Relaxed structures from a DFT study of Mg on S's site in free-standing monolayer 2H-MoS2

They can include metastable forms and reference structures, such as a clean host or a free molecule. Learned potentials proposed many of the starting structures, and made any amorphous part.

A slab (MgMo36S71), relaxed in HSE06:
108
Lattice="18.902 0 0 -9.451 16.3696 0 0 0 19" pbc="T T F"
S 0 1.823 7.672
S 3.23 1.792 7.684
S 15.71 1.82 7.714
S 1.591 4.628 7.691
S 7.869 15.44 7.728
S 6.327 1.822 7.774
S 9.456 1.823 7.795
S 12.589 1.824 7.786
S -1.578 4.524 7.761
S 4.754 4.567 7.763
S 7.896 4.558 7.798
S 11.036 4.557 7.812
S 14.18 4.552 7.809
S -3.156 7.256 7.821
S -0.009 7.284 7.784
S 3.166 7.297 7.779
S 6.318 7.294 7.801
S 9.465 7.288 7.821
S 12.606 7.28 7.83
S -4.736 10.001 7.833
S -1.59 9.997 7.813
S 1.568 10.005 7.795
S 4.732 10.011 7.8
S 7.887 10.015 7.816
S 11.028 10.013 7.832
S -6.322 12.742 7.821
S -3.163 12.723 7.811
S -0.015 12.723 7.798
S 3.137 12.721 7.787
S 6.303 12.728 7.793
S 9.454 12.742 7.815
S -4.721 15.448 7.779
S 4.69 15.44 7.756
S -7.906 15.478 7.766
S -1.578 15.453 7.791
S 1.557 15.453 7.784
Mo 1.641 2.758 9.126
Mo 17.306 2.608 9.235
Mo 3.145 0.031 9.289
Mo 6.298 0.005 9.328
Mo 9.445 -0.001 9.338
Mo 18.798 0.07 9.255
Mo 4.737 2.737 9.295
Mo 7.882 2.732 9.339
Mo 11.029 2.728 9.348
Mo 14.181 2.714 9.329
Mo 0.02 5.436 9.293
Mo 3.163 5.462 9.299
Mo 6.312 5.466 9.335
Mo 1.577 8.18 9.333
Mo 4.73 8.191 9.344
Mo -0.006 10.907 9.35
Mo 3.146 10.911 9.343
Mo -1.584 13.641 9.348
Mo 1.566 13.637 9.337
Mo 4.715 13.638 9.326
Mo 7.868 13.664 9.339
Mo 3.138 16.365 9.323
Mo 6.284 16.366 9.278
Mo 15.769 5.42 9.351
Mo 9.46 5.462 9.36
Mo 12.609 5.453 9.367
Mo -4.72 8.176 9.378
Mo -1.575 8.172 9.354
Mo 7.882 8.196 9.362
Mo 11.031 8.192 9.378
Mo -6.308 10.928 9.379
Mo -3.156 10.911 9.368
Mo 6.301 10.923 9.353
Mo 9.45 10.93 9.372
Mo -7.898 13.682 9.353
Mo -4.736 13.651 9.352
S 3.093 1.845 10.812
S -1.504 4.415 10.841
S 1.569 4.48 10.817
S -7.945 15.593 10.839
S 6.287 1.827 10.87
S 9.449 1.815 10.89
S 12.609 1.805 10.881
S 15.786 1.765 10.856
S 4.725 4.545 10.854
S 7.874 4.547 10.893
S 11.03 4.539 10.907
S 14.194 4.52 10.898
S -3.13 7.241 10.908
S 0.01 7.238 10.869
S 3.15 7.26 10.874
S 6.299 7.277 10.895
S 9.451 7.278 10.915
S 12.607 7.268 10.923
S -4.726 10.006 10.921
S -1.572 9.993 10.905
S 1.574 9.992 10.89
S 4.721 10.008 10.894
S 7.87 10.017 10.911
S 11.022 10.018 10.925
S -3.158 12.742 10.903
S -0.004 12.731 10.892
S 3.145 12.734 10.883
S -6.319 12.772 10.909
S 6.293 12.754 10.887
S 9.439 12.769 10.904
S -4.751 15.49 10.866
S -1.586 15.467 10.886
S 1.572 15.458 10.88
S 4.724 15.464 10.853
S 7.847 15.536 10.862
Mg 0.272 2.101 11.328

A slab (MgMo36S71), relaxed in HSE06:
108
Lattice="18.902 0 0 -9.451 16.3696 0 0 0 19" pbc="T T F"
S -0.004 1.817 7.679
S 3.2 1.798 7.692
S 15.724 1.813 7.726
S -1.594 4.576 7.724
S 1.58 4.599 7.693
S -7.858 15.429 7.719
S 7.855 15.44 7.722
S 6.313 1.82 7.783
S 9.453 1.821 7.801
S 12.596 1.823 7.79
S 7.88 4.549 7.802
S 11.025 4.549 7.807
S 4.733 4.552 7.78
S 14.169 4.552 7.792
S -3.161 7.279 7.795
S -0.006 7.295 7.774
S 3.157 7.285 7.784
S 6.304 7.278 7.802
S 9.452 7.276 7.812
S 12.598 7.277 7.81
S -4.73 10.001 7.808
S -1.58 10.008 7.796
S 1.575 10.009 7.793
S 4.728 10.004 7.801
S 7.877 10.001 7.806
S 11.026 10 7.809
S -6.302 12.72 7.793
S -3.148 12.725 7.795
S -0.001 12.731 7.796
S 3.147 12.728 7.793
S 6.301 12.725 7.789
S 9.452 12.723 7.791
S -4.71 15.445 7.773
S -1.57 15.457 7.792
S 1.571 15.459 7.792
S 4.711 15.452 7.772
Mo -1.571 2.735 9.217
Mo 1.601 2.74 9.16
Mo -9.441 16.368 9.211
Mo 6.3 0 9.329
Mo 9.451 -0.001 9.344
Mo 12.603 0.001 9.332
Mo 15.759 0.005 9.291
Mo 4.716 2.722 9.31
Mo 7.873 2.727 9.345
Mo 11.03 2.727 9.349
Mo 14.187 2.726 9.323
Mo -3.144 5.448 9.328
Mo -0.011 5.445 9.284
Mo 3.14 5.45 9.31
Mo 6.298 5.455 9.343
Mo -1.578 8.184 9.336
Mo 1.575 8.183 9.331
Mo 4.723 8.182 9.346
Mo -3.151 10.912 9.35
Mo -0.001 10.912 9.344
Mo 3.15 10.913 9.344
Mo 6.302 10.916 9.349
Mo -4.727 13.639 9.335
Mo -1.577 13.641 9.343
Mo 1.575 13.641 9.342
Mo 4.727 13.642 9.332
Mo -7.879 13.651 9.326
Mo 7.879 13.652 9.321
Mo -6.315 16.367 9.282
Mo 9.45 5.455 9.356
Mo 12.602 5.455 9.352
Mo -4.725 8.182 9.355
Mo 7.874 8.185 9.356
Mo 11.026 8.185 9.36
Mo -6.303 10.915 9.354
Mo 9.45 10.915 9.351
S 3.067 1.814 10.817
S 15.824 1.813 10.837
S -1.533 4.491 10.847
S 1.53 4.475 10.817
S -7.903 15.526 10.844
S 7.909 15.527 10.834
S 6.278 1.818 10.876
S 9.45 1.816 10.893
S 12.621 1.816 10.883
S 4.705 4.535 10.865
S 7.867 4.543 10.897
S 11.029 4.542 10.901
S 14.191 4.535 10.882
S 0 7.249 10.859
S -3.14 7.26 10.889
S 3.138 7.256 10.877
S 6.293 7.27 10.897
S 9.448 7.274 10.906
S 12.605 7.271 10.905
S -4.725 10.004 10.901
S -1.573 9.998 10.892
S 1.574 9.996 10.888
S 4.723 10.004 10.894
S 7.874 10.009 10.9
S 11.024 10.009 10.904
S -6.309 12.749 10.887
S -3.155 12.737 10.891
S 0 12.732 10.89
S 3.155 12.736 10.887
S 6.309 12.751 10.882
S 9.449 12.751 10.879
S -4.747 15.473 10.857
S -1.582 15.463 10.887
S 1.581 15.462 10.887
S 4.745 15.471 10.862
Mg 0.056 1.849 11.321

A slab (MgMo36S71, charge -1, net moment 1 μB), relaxed in r2SCAN+rVV10:
108
Lattice="19.0338 0 0 -9.5169 16.4837 0 0 0 19" pbc="T T F"
S 0 1.832 7.733
S 3.247 1.804 7.735
S 15.803 1.806 7.746
S 1.598 4.642 7.742
S 6.372 1.83 7.819
S 9.521 1.83 7.84
S 12.671 1.828 7.825
S -1.586 4.601 7.769
S 4.779 4.591 7.812
S 7.945 4.583 7.843
S 11.107 4.582 7.849
S 14.273 4.582 7.832
S -3.176 7.324 7.842
S -0.002 7.343 7.818
S 3.184 7.343 7.824
S 6.355 7.337 7.845
S -1.592 10.074 7.846
S 1.583 10.077 7.838
S 4.761 10.076 7.845
S -6.348 12.82 7.844
S -3.171 12.811 7.845
S -0.006 12.813 7.841
S 3.16 12.809 7.834
S 6.339 12.812 7.831
S 9.519 12.825 7.839
S 4.721 15.545 7.802
S 7.89 15.541 7.755
S -7.912 15.561 7.771
S -4.737 15.552 7.813
S -1.58 15.558 7.834
S 1.571 15.558 7.831
S 9.525 7.333 7.858
S 12.692 7.33 7.858
S -4.761 10.072 7.859
S 7.936 10.079 7.853
S 11.106 10.078 7.86
Mo 17.406 2.705 9.249
Mo 1.653 2.766 9.204
Mo 3.184 0.016 9.333
Mo 18.991 0.004 9.263
Mo 4.77 2.744 9.349
Mo 0.014 5.485 9.337
Mo 6.322 16.477 9.329
Mo 7.936 2.746 9.393
Mo 11.105 2.743 9.396
Mo 14.275 2.733 9.363
Mo -3.157 5.477 9.375
Mo 3.175 5.497 9.352
Mo 6.351 5.498 9.388
Mo 9.523 5.496 9.407
Mo 12.696 5.491 9.402
Mo -4.752 8.237 9.412
Mo -1.584 8.237 9.392
Mo 1.587 8.241 9.383
Mo 4.76 8.244 9.397
Mo 7.935 8.249 9.409
Mo 11.108 8.247 9.416
Mo -6.345 10.999 9.413
Mo -3.171 10.987 9.408
Mo -0.002 10.985 9.399
Mo 3.168 10.987 9.397
Mo 6.344 10.995 9.402
Mo 9.518 11.002 9.407
Mo -4.757 13.739 9.391
Mo -1.587 13.733 9.398
Mo 1.58 13.73 9.393
Mo 4.747 13.731 9.38
Mo -7.935 13.764 9.379
Mo 7.922 13.753 9.371
Mo -3.166 16.481 9.378
Mo -0.002 16.479 9.393
Mo 3.161 16.476 9.377
S 3.114 1.842 10.875
S 6.331 1.83 10.932
S 12.704 1.821 10.936
S 15.914 1.804 10.893
S -1.532 4.48 10.887
S 1.565 4.502 10.873
S 4.748 4.569 10.914
S 14.298 4.556 10.933
S -3.153 7.298 10.949
S 0.006 7.294 10.921
S 3.165 7.307 10.935
S 3.17 12.821 10.947
S 6.345 12.843 10.941
S 9.512 12.858 10.939
S -4.774 15.586 10.919
S -1.592 15.569 10.947
S 1.586 15.565 10.945
S 4.76 15.571 10.916
S 7.935 15.643 10.896
S -7.975 15.67 10.889
S 9.518 1.826 10.95
S 7.928 4.576 10.952
S 11.112 4.572 10.958
S 6.342 7.323 10.954
S 9.519 7.327 10.966
S 12.698 7.319 10.966
S -4.756 10.074 10.966
S -1.583 10.062 10.957
S 1.585 10.062 10.95
S 4.756 10.075 10.954
S 7.93 10.086 10.962
S 11.102 10.087 10.968
S -3.176 12.826 10.956
S -0.002 12.817 10.953
S -6.356 12.853 10.95
Mg 0.103 1.947 11.267

A slab (MgMo36S71, charge -1, net moment 3 μB), relaxed in r2SCAN+rVV10:
108
Lattice="19.0338 0 0 -9.5169 16.4837 0 0 0 19" pbc="T T F"
S 0.001 1.83 7.534
S 3.207 1.82 7.579
S 15.829 1.82 7.579
S -1.593 4.612 7.58
S 1.593 4.613 7.579
S 0 7.347 7.645
S -7.904 15.544 7.58
S 7.904 15.544 7.579
S -4.74 15.557 7.645
S 4.74 15.556 7.644
S 6.355 1.831 7.661
S 9.517 1.831 7.679
S 12.68 1.832 7.661
S 4.765 4.582 7.655
S 7.934 4.579 7.681
S 11.101 4.579 7.682
S 14.27 4.582 7.656
S -3.178 7.334 7.662
S 3.178 7.334 7.661
S 6.347 7.327 7.681
S 9.517 7.326 7.689
S 12.687 7.328 7.682
S -4.759 10.073 7.68
S -1.587 10.08 7.672
S 1.587 10.08 7.671
S 4.759 10.072 7.679
S 7.931 10.07 7.682
S 11.104 10.071 7.682
S -6.34 12.811 7.663
S -3.167 12.816 7.672
S 0 12.82 7.676
S 3.166 12.816 7.671
S 6.34 12.811 7.661
S 9.518 12.813 7.656
S -1.58 15.564 7.672
S 1.579 15.564 7.671
Mo -0.001 0.004 9.066
Mo -1.58 2.744 9.067
Mo 1.583 2.744 9.065
Mo 3.162 0.006 9.164
Mo 6.343 -0.001 9.215
Mo 12.691 -0.001 9.214
Mo 15.872 0.005 9.163
Mo 4.744 2.74 9.192
Mo 7.928 2.744 9.232
Mo 11.107 2.744 9.232
Mo 14.291 2.74 9.192
Mo -3.159 5.485 9.192
Mo 0 5.482 9.163
Mo 3.159 5.484 9.192
Mo 6.34 5.491 9.229
Mo 9.517 5.493 9.241
Mo 12.694 5.491 9.229
Mo -4.755 8.239 9.233
Mo -1.585 8.24 9.215
Mo 1.585 8.24 9.214
Mo 4.755 8.239 9.232
Mo 7.93 8.242 9.241
Mo 11.104 8.242 9.242
Mo -6.344 10.993 9.233
Mo -3.171 10.989 9.233
Mo 0 10.989 9.23
Mo 3.171 10.989 9.232
Mo 6.344 10.993 9.232
Mo 9.517 10.994 9.229
Mo -4.759 13.737 9.216
Mo -1.586 13.736 9.231
Mo 1.586 13.736 9.23
Mo 4.759 13.737 9.214
Mo -7.932 13.752 9.193
Mo 7.932 13.752 9.192
Mo 0 16.482 9.232
S 3.079 1.829 10.712
S 15.955 1.828 10.711
S -1.537 4.498 10.711
S 1.537 4.498 10.711
S 0 7.295 10.75
S 4.785 15.582 10.749
S 7.974 15.649 10.711
S -7.977 15.651 10.712
S 6.317 1.83 10.769
S 9.518 1.829 10.788
S 12.718 1.829 10.769
S 4.732 4.563 10.759
S 7.922 4.574 10.79
S 11.113 4.573 10.79
S 14.303 4.562 10.76
S -3.157 7.302 10.77
S 3.157 7.302 10.769
S 6.336 7.32 10.79
S 9.517 7.326 10.798
S 12.698 7.32 10.791
S -4.756 10.074 10.789
S -1.584 10.064 10.783
S 1.585 10.064 10.782
S 4.756 10.074 10.788
S 7.931 10.083 10.79
S 11.102 10.083 10.791
S -6.357 12.846 10.77
S -3.179 12.826 10.783
S 0 12.82 10.787
S 3.179 12.826 10.782
S 6.357 12.845 10.769
S 9.517 12.851 10.76
S -4.785 15.583 10.751
S -1.594 15.57 10.782
S 1.595 15.57 10.782
Mg 0.018 1.828 11.466

A slab (MgMo36S71, charge -1, net moment 1 μB), relaxed in HSE06:
108
Lattice="18.902 0 0 -9.451 16.3696 0 0 0 19" pbc="T T F"
S 0.001 1.82 7.743
S 3.227 1.792 7.744
S 6.328 1.817 7.822
S 9.454 1.817 7.841
S 12.583 1.816 7.827
S 15.691 1.794 7.752
S -1.575 4.571 7.776
S 1.586 4.612 7.751
S 4.746 4.559 7.817
S 7.889 4.552 7.843
S 11.029 4.551 7.849
S 14.174 4.551 7.835
S -3.154 7.275 7.844
S -0.002 7.289 7.825
S 3.161 7.293 7.826
S 6.311 7.287 7.845
S -1.581 10.003 7.847
S 1.572 10.007 7.84
S 4.728 10.007 7.845
S -6.303 12.732 7.845
S -3.15 12.723 7.846
S -0.007 12.724 7.843
S 3.137 12.721 7.835
S 6.294 12.724 7.832
S 9.453 12.736 7.841
S -4.706 15.446 7.819
S 4.688 15.438 7.806
S 7.833 15.433 7.759
S -7.854 15.453 7.776
S -1.57 15.451 7.836
S 1.56 15.45 7.832
S 9.459 7.283 7.857
S 12.604 7.28 7.857
S -4.728 10.003 7.86
S 7.881 10.01 7.853
S 11.029 10.009 7.86
Mo 1.647 2.748 9.21
Mo 17.28 2.688 9.249
Mo 3.162 0.017 9.334
Mo 4.74 2.726 9.347
Mo 0.013 5.446 9.338
Mo 3.155 5.462 9.349
Mo 6.275 16.363 9.326
Mo 9.409 16.368 9.258
Mo 6.308 -0.001 9.374
Mo 7.882 2.728 9.386
Mo 11.027 2.725 9.389
Mo 14.173 2.715 9.359
Mo -3.138 5.442 9.37
Mo 6.308 5.461 9.382
Mo 9.457 5.459 9.398
Mo 12.607 5.454 9.395
Mo -4.72 8.181 9.404
Mo -1.574 8.18 9.387
Mo 1.577 8.184 9.378
Mo 4.727 8.188 9.389
Mo 7.88 8.192 9.401
Mo 11.03 8.19 9.407
Mo -6.301 10.922 9.405
Mo -3.15 10.912 9.401
Mo -0.002 10.909 9.393
Mo 3.146 10.911 9.39
Mo 6.3 10.919 9.394
Mo 9.452 10.925 9.399
Mo -4.724 13.643 9.386
Mo -1.577 13.638 9.391
Mo 1.568 13.636 9.386
Mo 4.714 13.636 9.373
Mo -7.88 13.666 9.374
Mo 7.866 13.656 9.366
Mo -0.002 16.365 9.386
Mo 3.137 16.362 9.37
S 3.105 1.831 10.87
S 6.291 1.819 10.919
S 9.452 1.815 10.935
S 12.613 1.809 10.922
S 15.795 1.791 10.883
S -1.53 4.457 10.878
S 1.563 4.481 10.867
S 4.718 4.54 10.902
S 7.874 4.546 10.936
S 11.033 4.541 10.942
S 14.196 4.527 10.919
S 0.006 7.246 10.91
S -3.134 7.25 10.935
S 3.145 7.26 10.922
S 6.299 7.274 10.938
S 9.453 7.277 10.949
S 12.609 7.269 10.95
S -4.724 10.005 10.95
S -1.573 9.994 10.942
S 1.574 9.994 10.936
S 4.723 10.006 10.939
S 7.875 10.016 10.946
S -3.154 12.737 10.941
S -0.002 12.729 10.938
S 3.148 12.732 10.932
S -6.311 12.761 10.936
S 6.3 12.752 10.926
S 9.445 12.766 10.925
S -4.739 15.477 10.908
S -1.58 15.461 10.933
S 1.574 15.457 10.93
S 4.725 15.462 10.903
S 7.876 15.529 10.884
S -7.917 15.554 10.879
S 11.025 10.016 10.952
Mg 0.097 1.928 11.257

A slab (MgMo36S71, charge -1, net moment 3 μB), relaxed in HSE06:
108
Lattice="18.902 0 0 -9.451 16.3696 0 0 0 19" pbc="T T F"
S 0.001 1.818 7.523
S 3.183 1.807 7.563
S 6.31 1.819 7.635
S 9.451 1.819 7.649
S 12.593 1.819 7.634
S 15.72 1.807 7.562
S 4.73 4.549 7.631
S 14.172 4.55 7.631
S -1.581 4.58 7.562
S 1.581 4.581 7.562
S -3.155 7.283 7.635
S 0 7.294 7.621
S 3.155 7.283 7.634
S -4.725 10.003 7.649
S -1.576 10.01 7.642
S 1.576 10.01 7.642
S 4.726 10.003 7.649
S -6.296 12.724 7.635
S -3.145 12.728 7.643
S 0 12.732 7.646
S 3.145 12.728 7.642
S 6.296 12.724 7.634
S 9.452 12.727 7.631
S -7.85 15.438 7.563
S 7.85 15.438 7.562
S -4.709 15.451 7.622
S -1.57 15.457 7.643
S 1.57 15.457 7.642
S 4.709 15.451 7.621
S 7.878 4.547 7.651
S 11.025 4.547 7.651
S 6.302 7.277 7.65
S 9.451 7.275 7.656
S 12.6 7.277 7.651
S 7.876 10.002 7.65
S 11.027 10.002 7.651
Mo 0 0 9.046
Mo -1.574 2.728 9.046
Mo 1.575 2.728 9.046
Mo 3.143 0.004 9.138
Mo 15.759 0.004 9.137
Mo 0 5.448 9.137
Mo 6.301 -0.001 9.181
Mo 12.602 -0.001 9.18
Mo 4.714 2.722 9.161
Mo 7.873 2.726 9.194
Mo 11.029 2.726 9.194
Mo 14.188 2.722 9.161
Mo -3.139 5.449 9.161
Mo 3.14 5.449 9.161
Mo 6.297 5.454 9.191
Mo 9.451 5.455 9.201
Mo 12.606 5.454 9.191
Mo -4.722 8.183 9.194
Mo -1.574 8.185 9.18
Mo 1.575 8.185 9.18
Mo 4.723 8.183 9.194
Mo 7.875 8.185 9.201
Mo 11.028 8.185 9.201
Mo -6.3 10.916 9.194
Mo -3.149 10.914 9.194
Mo 0 10.913 9.192
Mo 3.149 10.914 9.193
Mo 6.301 10.916 9.194
Mo 9.451 10.917 9.192
Mo -4.725 13.642 9.181
Mo -1.575 13.641 9.193
Mo 1.575 13.641 9.192
Mo 4.725 13.641 9.18
Mo -7.876 13.654 9.162
Mo 7.877 13.654 9.161
Mo 0 16.368 9.194
S 3.069 1.817 10.678
S 6.278 1.817 10.727
S 9.451 1.817 10.741
S 12.625 1.817 10.727
S 15.833 1.816 10.677
S -1.532 4.478 10.677
S 1.533 4.479 10.677
S 4.703 4.534 10.718
S 7.869 4.543 10.743
S 11.034 4.543 10.743
S 14.199 4.534 10.718
S -3.137 7.256 10.727
S 0 7.251 10.71
S 3.138 7.256 10.726
S 6.294 7.271 10.743
S 9.451 7.275 10.748
S 12.608 7.271 10.743
S -4.723 10.004 10.742
S -1.573 9.997 10.737
S 1.574 9.997 10.737
S 4.724 10.004 10.741
S 7.876 10.012 10.743
S 11.026 10.012 10.743
S -3.155 12.736 10.737
S 0 12.732 10.74
S 3.156 12.736 10.737
S -6.311 12.752 10.727
S 6.311 12.752 10.726
S 9.451 12.758 10.718
S -7.915 15.532 10.678
S -4.747 15.473 10.711
S -1.581 15.462 10.737
S 1.582 15.462 10.737
S 4.747 15.472 10.71
S 7.914 15.53 10.677
Mg 0.007 1.82 11.477

A slab (MgMo36S71, charge -2), relaxed in r2SCAN+rVV10:
108
Lattice="19.0338 0 0 -9.5169 16.4837 0 0 0 19" pbc="T T F"
S 0.002 1.83 7.789
S 3.227 1.801 7.789
S 15.811 1.8 7.783
S -1.585 4.642 7.782
S 1.586 4.636 7.789
S 0.001 7.362 7.835
S -7.877 15.539 7.788
S 4.728 15.549 7.834
S 7.878 15.535 7.783
S -4.727 15.551 7.838
S 6.36 1.828 7.859
S 9.517 1.829 7.872
S 12.675 1.827 7.853
S 4.762 4.58 7.857
S 7.932 4.576 7.875
S 11.1 4.577 7.872
S 14.271 4.581 7.85
S -3.177 7.342 7.853
S 3.177 7.338 7.857
S 6.344 7.327 7.875
S 9.516 7.326 7.878
S 12.689 7.329 7.871
S -4.757 10.075 7.871
S -1.585 10.086 7.863
S 1.587 10.085 7.864
S 4.757 10.073 7.872
S 7.929 10.072 7.873
S 11.106 10.073 7.873
S -6.334 12.81 7.857
S -3.162 12.815 7.864
S 0 12.82 7.867
S 3.162 12.814 7.863
S 6.334 12.808 7.855
S 9.518 12.816 7.853
S -1.576 15.562 7.865
S 1.575 15.561 7.863
Mo 1.634 2.769 9.272
Mo 17.404 2.777 9.265
Mo 9.512 16.429 9.268
Mo 4.758 2.735 9.395
Mo 7.931 2.742 9.427
Mo 11.105 2.742 9.424
Mo 14.277 2.735 9.387
Mo -3.162 5.5 9.386
Mo -0.002 5.516 9.365
Mo 3.161 5.498 9.393
Mo 6.34 5.491 9.422
Mo 9.517 5.492 9.431
Mo 12.693 5.492 9.417
Mo -4.754 8.243 9.423
Mo 4.754 8.242 9.427
Mo 7.929 8.242 9.432
Mo 11.105 8.243 9.43
Mo -1.584 8.253 9.408
Mo 1.584 8.252 9.41
Mo -6.341 10.992 9.425
Mo -3.168 10.991 9.424
Mo 0 10.993 9.423
Mo 3.169 10.991 9.425
Mo 6.341 10.991 9.425
Mo 9.517 10.994 9.42
Mo -7.92 13.743 9.39
Mo -4.748 13.733 9.411
Mo -1.582 13.734 9.424
Mo 1.583 13.734 9.422
Mo 4.748 13.732 9.408
Mo 7.921 13.742 9.39
Mo -6.324 16.475 9.369
Mo -3.163 16.476 9.412
Mo 0.001 16.479 9.425
Mo 3.165 16.476 9.408
Mo 6.328 16.471 9.363
S 3.1 1.825 10.921
S 15.938 1.825 10.911
S -1.546 4.52 10.913
S 1.542 4.518 10.915
S 14.3 4.564 10.946
S -0.001 7.317 10.949
S 9.517 12.848 10.95
S -7.964 15.635 10.914
S 4.767 15.572 10.947
S 7.96 15.633 10.915
S 6.329 1.823 10.97
S 9.52 1.827 10.981
S 12.709 1.823 10.964
S 4.734 4.565 10.953
S 7.924 4.574 10.982
S 11.112 4.574 10.979
S -3.157 7.314 10.964
S 3.156 7.314 10.968
S 6.338 7.321 10.982
S 9.518 7.326 10.986
S 12.697 7.32 10.979
S -4.754 10.075 10.98
S -1.583 10.071 10.976
S 1.584 10.072 10.977
S 4.755 10.075 10.981
S 7.932 10.082 10.98
S 11.103 10.082 10.98
S -6.347 12.84 10.967
S -3.172 12.822 10.978
S 0.001 12.82 10.981
S 3.173 12.823 10.976
S 6.346 12.839 10.966
S -4.765 15.571 10.952
S -1.587 15.566 10.978
S 1.59 15.566 10.976
Mg -0.003 1.827 11.218

A slab (MgMo36S71, charge -2, net moment 2 μB), relaxed in r2SCAN+rVV10:
108
Lattice="19.0338 0 0 -9.5169 16.4837 0 0 0 19" pbc="T T F"
S 0.001 1.835 7.603
S 3.241 1.808 7.621
S 15.797 1.808 7.623
S -1.587 4.604 7.642
S 1.59 4.612 7.637
S 7.903 15.559 7.646
S 6.369 1.826 7.706
S 9.518 1.827 7.726
S 12.667 1.826 7.707
S 4.771 4.585 7.701
S 7.938 4.582 7.73
S 11.1 4.581 7.731
S 14.267 4.583 7.705
S -3.177 7.33 7.718
S 0 7.335 7.703
S 3.179 7.333 7.714
S 6.35 7.335 7.734
S 9.519 7.334 7.743
S 12.687 7.334 7.737
S -4.76 10.075 7.739
S -1.587 10.073 7.73
S 1.585 10.073 7.728
S 4.76 10.076 7.735
S 7.933 10.083 7.741
S 11.103 10.083 7.743
S -6.344 12.822 7.725
S -3.165 12.81 7.728
S -0.001 12.811 7.729
S 3.163 12.809 7.725
S 6.342 12.82 7.721
S 9.518 12.833 7.723
S -4.729 15.549 7.693
S 4.725 15.548 7.689
S -7.907 15.564 7.651
S -1.576 15.555 7.72
S 1.574 15.555 7.719
Mo 1.638 2.721 9.103
Mo 17.403 2.709 9.113
Mo -0.01 0.033 9.152
Mo 3.193 0.015 9.217
Mo 15.839 0.008 9.215
Mo 4.764 2.737 9.235
Mo 14.272 2.734 9.238
Mo -3.159 5.479 9.243
Mo 0.003 5.473 9.223
Mo 3.164 5.483 9.238
Mo 7.934 2.743 9.279
Mo 11.102 2.742 9.28
Mo 6.345 5.494 9.275
Mo 9.518 5.496 9.291
Mo 12.692 5.493 9.279
Mo -4.754 8.24 9.289
Mo -1.583 8.234 9.272
Mo 1.584 8.235 9.27
Mo 4.756 8.241 9.285
Mo 7.932 8.25 9.296
Mo 11.105 8.249 9.298
Mo -6.343 11 9.293
Mo -3.169 10.986 9.29
Mo 0 10.983 9.286
Mo 3.168 10.986 9.287
Mo 6.343 10.999 9.29
Mo 9.517 11.008 9.291
Mo -4.751 13.738 9.272
Mo -1.583 13.73 9.283
Mo 1.581 13.729 9.282
Mo 4.749 13.736 9.269
Mo -7.93 13.769 9.259
Mo 7.927 13.766 9.257
Mo -3.163 16.477 9.263
Mo 0 16.476 9.28
Mo 3.162 16.476 9.262
S 3.106 1.828 10.769
S 6.329 1.826 10.817
S 9.517 1.825 10.836
S 12.706 1.823 10.818
S 15.926 1.818 10.772
S -1.545 4.469 10.76
S 1.552 4.473 10.757
S 4.738 4.561 10.803
S 7.924 4.574 10.837
S 11.111 4.573 10.838
S 14.298 4.557 10.806
S -3.155 7.295 10.825
S 0.002 7.284 10.806
S 3.158 7.297 10.822
S 6.338 7.321 10.84
S 12.697 7.319 10.843
S -4.755 10.074 10.846
S -1.583 10.058 10.839
S 1.584 10.058 10.838
S 4.755 10.074 10.843
S 7.931 10.09 10.847
S 11.103 10.09 10.849
S -3.174 12.823 10.839
S 0 12.815 10.842
S 3.173 12.822 10.836
S -6.353 12.854 10.83
S 6.35 12.851 10.827
S 9.516 12.869 10.823
S -4.77 15.582 10.805
S -1.59 15.566 10.833
S 1.589 15.565 10.832
S 4.767 15.579 10.803
S -7.963 15.675 10.774
S 7.954 15.669 10.776
S 9.517 7.328 10.85
Mg 0.027 1.97 11.397
